r2SCAN+DMFT at 600 K with no U on the anions gives orthorhombic NiCu₃O₆ [No. 65] a ratio of DMFT to DFT optical spectral weight up to 0.5 eV of 91 %, a DMFT luminous transmittance of a 10 nm thick metallic film of 36 %, a flat-surface solar absorptivity calculated by DMFT of 44 %, a DMFT absorption coefficient at 5000 nm of 31.9 per μm, a DMFT-calculated reflectivity R at λ = 5000 nm of 89 % and an Eg from paramagnetic DMFT optics of 0.0 eV.